DFT results

| crystal | space group | system | functional | remark | result |
|---|---|---|---|---|---|
| WS2 | - | knocked-on sulfur atom, 2H polytype, bonded to 3 W, 150-atom supercell at 0 K, r2SCAN+rVV10 lattice, recoil along [0.7 0.3 -1 0.48], 31° off a bond direction, passing 0.8 Å from the S atom 4.4 Å ahead | r²SCAN molecular dynamics | not checked against measurements | threshold displacement energy for any permanent damage 53.8 eV; TDE for Frenkel pair production (PKA or any other atom) 53.8 eV |
| amorphous In-Ga oxide (In:Ga = 1:2) | - | O atom (neighbours Ga at 1.91 Å (which has 5 O), In at 2.07 Å (5 O), In at 2.15 Å (7 O)), defect-free, quenched sample 3, 1 eV broadening, energy scale calibrated to ZnO's measured peak | r²SCAN with a full core hole | not checked against measurements; a learned potential made the glass | O K-edge absorption intensity at the top of peak 1 of 3 (as a cross section) 0.92 Mb; absolute height of the 2nd of 3 peaks in the oxygen K-edge absorption spectrum 0.79 Mb; O K-edge XANES intensity at the top of peak 3 of 3 (as a cross section) 0.75 Mb |
| reaction dmap* + HI* → Hdmap* + I* on Cu(111) | - | Hdmap: 1-dimethylamino-2-propanol, dmap: 1-dimethylamino-2-propoxide | RPBE//rev-vdW-DF2 | not checked against measurements | reaction energy for separately adsorbed reactants and products -1.55 eV |
| α-Al2O3 | - | nitrogen incorporated on the oxygen sublattice adjacent to magnesium incorporated on the aluminum sublattice, lowest-energy configuration for each charge state | HSE06 hybrid DFT | the supercell may bias an open shell's anisotropy; not checked against measurements | ε(+1/0) − E_VBM at ΔV/V = -1.5% (hydrostatic) 1.588 eV; ε(+1/0) − E_VBM at ΔV/V = +1.5% (hydrostatic) 1.648 eV; (+1/0) charge transition level above the VBM at -2% biaxial strain in the (001) plane 1.378 eV; (+1/0) charge transition level above the VBM at +2% biaxial strain in the (001) plane 1.643 eV; defect level E(+1/0) − Ev in the most stable orientation, uniaxially stressed along [100] to -1% strain 1.586 eV; defect level E(+1/0) − Ev in the most stable orientation, uniaxially stressed along [100] to +1% strain 1.637 eV |
| wurtzite AlN | P63mc | Ca on Al's site next to Zr on Al's site, charge -1, spin 1/2, about Cs symmetry, nucleus: Al with 4 N at 1.84 to 1.90 Å, 3.21 Å from the atom with the most spin, mean of 2 alike | HSE06 hybrid DFT | - | integrated spin magnetization in the atom's Voronoi volume 0.011 electrons; atomic s spin population ρs (PAW sphere) 0.004 electrons; PAW-sphere p spin population of the atom 0.004 electrons; d-projected spin magnetization within the atom's PAW sphere 0.001 electrons |
| the reaction SiH3CH3* → SiH2CH3* + H* on Si-terminated IrSi(011) (axes b < a < c) precovered with 2.5 CH2CHCH2 per nm² | - | 1.57 nm² cell | harmonic transition-state theory on r²SCAN+rVV10//rev-vdW-DF2 | the same calculation in rev-vdW-DF2 missed its lab check on clean surfaces' barriers; any barrier to entering the layer is left out | log10(sr) at 300 °C, with sr the reactive sticking coefficient without blocking by the layer -3.1 |
| the reaction Ru(dmbd)(CO)3* → Ru(CO)3* + dmbd* on Al-terminated RuAl(100) precovered with 14.9 Al per nm² | - | 1.61 nm² cell, dmbd: 2,3-dimethylbutadiene | optB88-vdW//rev-vdW-DF2 | the same calculation in rev-vdW-DF2 missed its lab check on clean surfaces' barriers; the surface itself rearranges; an adsorbed state may be short-lived; the barrier may be far too high, as the path may not begin at the reactant's lowest pose; the layer is metastable; only an estimate, as no saddle converged; further bonds break past the saddle | ETS − EIS, with the adsorbed reactant as initial state 1.48 eV |
| α-GaN | - | iron incorporated on the gallium sublattice adjacent to beryllium incorporated on the gallium sublattice, charge -1, spin 5/2, about C1 symmetry, nucleus: Ga with 4 N at 1.94 to 1.96 Å, 3.24 Å from the atom with the most spin | r²SCAN on HSE06 geometries | the isotropic part lacks core polarization; in a test radical the isotropic part was over 25% off the all-electron value | isotropic hyperfine parameter a(⁶⁹Ga) 8.03 MHz; ⁶⁹Ga anisotropic hyperfine parameter b (A∥ = a + 2b) 0.91 MHz |
| hexagonal La2O3 | #164 | cobalt incorporated on the lanthanum sublattice, net spin moment: 3 μB for charge -1, 2 μB for charge -2, metastable defect configuration for charge -1 | HSE06 hybrid DFT | it has rearranged away from the named sites; the host also self-traps holes; such energies were too low in their lab check | Eem for hole capture at q = -2 (vertical, if radiative) 2.46 eV; vertical optical transition energy for hole ionization at q = -1 4.74 eV |
| ferroelectric Pca2_1 HfO2(001) film sandwiched between Pt(110) electrodes under short-circuit conditions | - | 8 cation planes thick, fcc Pt strained to fit the film, abrupt single-domain model, polarization counted from cubic fluorite, polarized from bottom to top, with one O moved from the film's outermost layer into the electrode at the top interface, one per 79 Å², neutral cell | PBEsol on r²SCAN+rVV10 geometries | the same calculation in r2SCAN+rVV10 missed its lab check; the electrode is strained by up to 6.2%; an electrode reconstructed; the defect may be spread over several sites | energy change on moving that oxygen atom into the electrode 3.76 eV |
| amorphous In-Ga-Zn oxide (In:Ga:Zn = 1:3:6) | - | O atom (bonded to 1 Ga and 3 Zn; 3.22 Å from the defect) at an O vacancy with one H 2.3 Å away (charge -1; as H on metal; the missing O was bonded to 1 Ga and 3 Zn; the metals nearest to the vacant site are Ga at 1.5 Å, Zn at 1.7 Å, Zn at 1.7 Å, Zn at 2.6 Å and In at 3.4 Å) | LAK on r²SCAN geometries | such values missed their lab check; a learned potential made the glass; metals trap two of the electrons, and in HSE06 such forms are almost never as stable as charge +1 | C_Q(¹⁷O) -1.95 MHz |
| alpha-quartz GeO2 | #152 | silicon incorporated on the germanium sublattice adjacent to silicon incorporated on the germanium sublattice, charge 0, C1 symmetry, local vibrational mode: the 9th highest of 16, in a phonon gap | r2SCAN meta-GGA | its lab check passed, but had no case like this | Δω_harm (²⁸Si → ³⁰Si, both defect Si atoms) -8.2 cm^-1; harmonic isotopic shift on replacing ¹⁶O with ¹⁸O at a site 1.63 Å from the defect's Si -7.8 cm^-1 |
| InGaZnO4 | - | knocked-on oxygen atom, layered, Ga/Zn-ordered structure, axes b < a < c, bonded to 3 In and 1 Zn, 182-atom cell at 0 K, kicked about 3° off [010], 43° from pointing at a bonded neighbour, on a line that passes 0.2 Å from the O atom 3.3 Å ahead | r²SCAN molecular dynamics | - | maximum kinetic energy of any atom other than the PKA at a recoil energy of 11.9 eV 0.7 eV; maximum kinetic energy of any atom other than the PKA at a recoil energy of 13.1 eV 0.7 eV |
| MgO | Fm-3m | C on O's site, charge +4, C3v symmetry, local vibrational mode: the 2nd highest of 2, 2-fold degenerate | r2SCAN meta-GGA | its lab check passed, but had no case like this | harmonic frequency ω 860 cm^-1; vibrational frequency in the harmonic approximation with the defect's C labelled as ¹³C rather than ¹²C 838 cm^-1 |
| Si3H8 adsorbed on Co/Si-terminated CoSi(100) precovered with 3.4 CH2CHCH2 per nm² | - | 1.17 nm² cell | RPBE//rev-vdW-DF2 | the same calculation in rev-vdW-DF2 missed its lab check on clean surfaces; the layer rearranges into a higher form than its reference, and a lower one may exist; it may split as it lands; an adsorbate has partly split; an adsorbed state may be short-lived | ΔE_ads relative to the clean surface (positive = weaker adsorption) 2.45 eV |
| aqueous-phase scission of the Si-O linkage by F⁻ in the Si(CH3)2(OH)-OSi(OH)3 cluster representing a low-κ organosilicate dielectric | - | plus 3 explicit H2O, etchant conc. 1 M, proceeding associatively | B3LYP-D4/C-PCM | this method missed its lab check | Gibbs free energy rise ΔG (25 °C, between the two barrier-defining points of ωB97M-V) 84.0 kJ mol⁻¹ |